DFT results

1. Y₄BSeS₂ [Imma, No. 74], Imma order with 46% unlike pairs: r²SCAN ρ 4.871 g/cc, average nearest-neighbor distance 2.704 Å, lattice parameter a 7.831 Å, b-axis length 7.950 Å, unit-cell parameter c 11.16 Å
2. LiAg₂TaSe₄ [P4̄2m, No. 111]: PET-OMat-S (machine-learned potential) lowest zone-centre optic mode frequency (negative when imaginary) 41.22 cm⁻¹
3. Y4PdAu2Zn [R-3m], +1% uniaxial strain along [11-20]: r²SCAN electronic DOS in a window of about ±0.2 eV centered on the Fermi energy 0.534 states/eV per atom, energy difference ΔE with respect to the unstrained lattice 0.628 meV/atom, tension-positive uniaxial stress 0.895 GPa
4. Cs2HfO3 [Cmce]: MACE-MPA-0 (machine-learned potential) heat of formation -2.58 eV/atom
5. ferroelectric LiTaO3 [R3c], +3.38% shear strain between [0001] and [11-20]: PBEsol energy difference ΔE with respect to the unstrained lattice 3.628 meV/atom, tangential stress 3.253 GPa
6. NiAs-type baria [P6₃/mmc, No. 194], -3% biaxial strain in the (10-10) plane: rigid-ion Morse (force field) energy difference ΔE with respect to the unstrained lattice 12.16 meV/atom, direction-averaged in-plane stress σip (positive for tension) -3.190 GPa
7. V₃Ta₂Al [P4/mmm, No. 123]: PBEsol electronic DOS in a window of about ±0.2 eV centered on the Fermi energy 0.957 states/eV per atom
8. In7NAs6 [R3m]: r²SCAN cell volume per atom 26.6 Å^3/atom
9. K₂SnCl₄I₂ [I4/mmm, No. 139]: r²SCAN cell volume per atom 33.4 Å^3/atom
10. RbAgC₂ [P4₂/mmc, No. 131]: r²SCAN (remark: doubtful) hole effective mass (harmonic mean over directions) 2.519 m₀
11. Hf₄Si₂CN [P3̄m1, No. 164]: SOGGA cell volume per atom 14.7 Å^3/atom
12. Mg₂LaPt [Cmcm, No. 63]: r²SCAN+SOC (remark: doubtful: it includes the strain energy of another functional's geometry) heat of formation -0.74 eV/atom
13. Ni₃Fe [P6₃/mmc, No. 194]: optPBE-vdW net magnetization 1.13 μB/atom; vs experimental value: Ni3Fe (Cu3Au type, Pm-3m): saturation moment per atom = 1.2 μB (0 K, ordered state)
14. KIrSe2 [R-3m]: LDA average electron effective mass 0.29 m₀
15. CoNi₅ [C2/m, No. 12]: PBEsol+DMFT maximum dynamically screened moment of a d shell in the paramagnetic state 1.291 μB, largest instantaneous d-electron local moment 1.756 μB, quasiparticle mass enhancement 1/Z 2.525
16. NaGeP [R3m]: TPSS calculated band gap 0.67 eV
17. LuAuAg [I4mm, No. 107]: HSE06 (remark: without LO-TO splitting) top zone-centre optical mode 145 cm⁻¹
18. Bi₅SiS₄ [I4/m, No. 87]: PET-OMAD-S (machine-learned potential) elastic stiffness c11 83.07 GPa, elastic stiffness c12 44.60 GPa, elastic stiffness c13 40.91 GPa, elastic stiffness c33 94.96 GPa, elastic stiffness c44 -6.70 GPa
19. Ta4Co7Ag [R-3m]: EAM (force field) lowest zone-centre optic mode frequency (negative when imaginary) 19.98 cm⁻¹
20. ordered TiSnS₀.₅Se₃.₅ [P3m1, No. 156]: SOGGA electronic DOS in a window of about ±0.4 eV centered on the Fermi energy 0.550 states/eV per atom
21. WAu4 [I4/m], +2% uniaxial strain along [100]: PET-MAD-S 1.6 (machine-learned potential) cell volume per atom 17.1 Å^3/atom
22. MnCN2 [P-6m2]: PBEsol (remark: doubtful: the gap is so narrow that the bands may be inverted) hole effective mass (harmonic mean over directions) 0.838 m₀
23. Y₃TiSn₂N₂ [P3m1, No. 156]: PET-OMat-S (machine-learned potential) cell volume per atom 19.1 Å^3/atom
24. La₄Ag₃Au [P4/mmm, No. 123], at 4 GPa: MACE-MPA-0 (machine-learned potential) cell volume per atom 26.1 Å^3/atom
25. Sc₄SnSe₃ [Cmmm, No. 65], -1.5% biaxial strain in the (010) plane: r²SCAN electronic DOS in a window of about ±0.2 eV centered on the Fermi energy 0.436 states/eV per atom, energy difference ΔE with respect to the unstrained lattice 6.442 meV/atom, direction-averaged in-plane stress σip (positive for tension) -3.321 GPa
26. Ru₈Co [I4/mmm, No. 139]: GAM heat of formation 0.42 eV/atom
27. Sn9C7 [P3m1]: TM (remark: doubtful: it includes the strain energy of another functional's geometry) heat of formation 0.94 eV/atom
28. ZrCo₄Cu [F4̄3m, No. 216], spins parallel: PBEsol electronic DOS in a window of about ±0.2 eV centered on the Fermi energy 1.373 states/eV per atom, spin polarisation of the electronic states near the Fermi level -65.39 %, max. atomic spin moment ms 1.158 μB
29. Ge3Si3N8 [P-6]: r²SCAN lattice parameter a 7.823 Å, unit-cell parameter c 2.991 Å, ρ 4.338 g/cc, average nearest-neighbor distance 1.761 Å
30. NdSb2O4Cl [P4/mmm]: MACE-MPA-0 (machine-learned potential) lowest zone-centre optic mode frequency (negative when imaginary) 33.57 cm⁻¹
31. ordered Pd₅Al₀.₅Ga₀.₅As [I4/mmm, No. 139]: PBEsol K0 182 GPa
32. BaCuIn [C2/m, No. 12]: r²SCAN cell volume per atom 28.3 Å^3/atom